{"formula": "monoclinic Fe1 Ni4 Pt1", "sg": "C2/m", "xc": "PBEsol", "lattice constant a [Å]": 7.956, "lattice constant b [Å]": 3.562, "lattice constant c [Å]": 5.087, "density [g/cm³]": 11.80, "mean distance to the nearest neighbour [Å]": 2.480, "β of the conventional cell [°]": 108.6}
{"formula": "trigonal C4 Nb6 Ta1 W1", "sg": "P3m1", "case": "at a pressure of 4 GPa", "xc": "r2SCAN", "density of states within about 0.4 eV of the Fermi level [states/eV per atom]": 0.380}
{"formula": "rhombohedral ordered AlAs0.375Sb0.625", "sg": "R3m", "case": "at a pressure of 4 GPa", "xc": "HSE06", "computed smallest direct gap [eV]": 1.278}
{"formula": "B1 CrC", "case": "-2% (001) biaxial strain", "xc": "MACE-MPA-0 (machine-learned potential)", "lowest optical phonon at the zone centre (negative if imaginary) [cm⁻¹]": 45.23}
{"formula": "rhombohedral Bi1 Hg2 O6 Sb1", "sg": "R-3", "xc": "evGW@r²SCAN", "computed band gap [eV]": 2.5}
{"formula": "tetragonal Au1 Sn3 Sr1", "sg": "I4mm", "xc": "HSE06", "density of states within about 0.2 eV of the Fermi level [states/eV per atom]": 0.249}
{"formula": "orthorhombic Fe8 Ge3 Si1 Zr2", "sg": "Amm2", "case": "ferromagnetic configuration", "xc": "HSE06", "density of states within about 0.4 eV of the Fermi level [states/eV per atom]": 0.372, "spin polarisation near the Fermi level [%]": -34.60, "largest spin moment on one atom [μB]": 3.087}
{"formula": "orthorhombic Cd3 Se1 Te3 Zn1", "sg": "Amm2", "xc": "PBEsol", "mean electron effective mass [m_e]": 0.06}
{"formula": "trigonal Ca1 Sn2 Te3", "sg": "P-3m1", "xc": "PET-OMat-S (machine-learned potential)", "lowest optical phonon at the zone centre (negative if imaginary) [cm⁻¹]": 39.19}
{"formula": "Sr5N2Se2", "sg": "C2/m", "case": "+3% biaxial strain in the (001) plane", "xc": "HSE06", "computed smallest direct gap [eV]": 1.668, "hole mass (harmonic mean over directions) [m_e]": 1.622, "energy relative to the unstrained cell [meV/atom]": 14.69, "mean in-plane stress, positive in tension [GPa]": 2.910}
{"formula": "orthorhombic Pt1 Zn1", "sg": "Pmmn", "xc": "HSE06", "formation energy [eV/atom]": -0.6}
{"formula": "trigonal Cd4 Hg1 Te6 Zn1", "sg": "P3m1", "case": "+3% [0001] uniaxial strain, lateral dimensions fixed", "xc": "mBEEF", "computed smallest direct gap [eV]": 0.433}
{"formula": "AuCu3", "sg": "I4/mmm", "case": "+4.5% uniaxial strain along [001]", "xc": "r2SCAN", "lattice constant a [Å]": 3.678, "lattice constant c [Å]": 7.805, "density [g/cm³]": 12.19, "mean distance to the nearest neighbour [Å]": 2.601, "shortest distance from Cu to its first shell of neighbours [Å]": 2.601, "longest distance from Cu to its first shell of neighbours [Å]": 2.681}
{"formula": "orthorhombic Al2 Co1 Ni3", "sg": "Pmmm", "case": "UUD spin structure", "xc": "LDA", "net magnetic moment [μB/atom]": 0.1}
{"formula": "monoclinic Cu1 F1 O1", "sg": "C2/m", "case": "at the lattice parameters of AgOF", "xc": "r2SCAN", "largest spin moment on one atom [μB]": 0.444}
{"formula": "trigonal C1 Co1 Ga1 Mo1", "sg": "P-3m1", "xc": "PET-OMat-S (machine-learned potential)", "volume [Å³/atom]": 12}
{"formula": "tetragonal C1 Se2", "sg": "P42/mnm", "xc": "HSE12", "computed band gap [eV]": 3.5}
{"formula": "cubic Ba2 Fe1 O6 Ru1", "sg": "Fm-3m", "case": "+1.5% [111] uniaxial strain, lateral dimensions fixed", "xc": "v2-sregTM", "density of states within about 0.2 eV of the Fermi level [states/eV per atom]": 0.463, "spin polarisation near the Fermi level [%]": 67.73, "largest spin moment on one atom [μB]": 3.929}
{"formula": "MoO3-II", "sg": "P21/m", "case": "+1.5% [100] uniaxial strain", "experiment": "unstrained MoO3 (Pnma): band gap 2.9 eV", "xc": "M08-SO", "computed band gap [eV]": 6.7}
{"formula": "monoclinic C14H10N2", "sg": "P21/c", "xc": "LDA", "computed band gap [eV]": 2.5}
{"formula": "trigonal Co9 Fe1 In2 N3", "sg": "P-3m1", "xc": "r2SCAN", "volume [Å³/atom]": 11}
{"formula": "PbCd2STe2", "sg": "Imm2", "case": "+1% biaxial strain in the (001) plane", "xc": "HSE06", "volume [Å³/atom]": 36}
{"formula": "tetragonal Hg1 Ni1 Pt4", "sg": "P4/mmm", "case": "at the lattice parameters of Pt4NiZn", "xc": "LDA", "density of states within about 0.2 eV of the Fermi level [states/eV per atom]": 1.092, "spin polarisation near the Fermi level [%]": -0.91, "largest spin moment on one atom [μB]": 0.273}
{"formula": "tetragonal Cl4 K2 Ni1", "sg": "I4/mmm", "xc": "LDA", "density of states within about 0.2 eV of the Fermi level [states/eV per atom]": 0.242, "spin polarisation near the Fermi level [%]": 13.63, "largest spin moment on one atom [μB]": 0.350}